Calculated properties

With r2SCAN+SOC, we obtain for TiPdAl (10$\bar{1}$0) (#194) (film thickness 3.8 Å) a vacuum work function of 4.54 eV.
Calculations on Ga$_{3}$Al$_{2}$B$_{3}$P$_{8}$ (#16) with MGGAC yield a calculated band-gap energy of 1.54 eV.
Calculations on a sheet of HfZr2S3Se3 (R3) (2 layers) with HSE06+D3 yield a mean NN distance of 2.582 Å, a thickness excluding van der Waals radii of 9.223 Å and a mean layer spacing of 6.225 Å.
With BLYP, we obtain for Sc2MnFeCGe2 (Cm) a mean density of states in a window of roughly ±0.2 eV centred on E$_{F}$ of 0.700 states/eV per atom, a spin polarisation of the electronic states near the Fermi level of -2.08 % and a highest spin moment of any atom of 0.985 μB.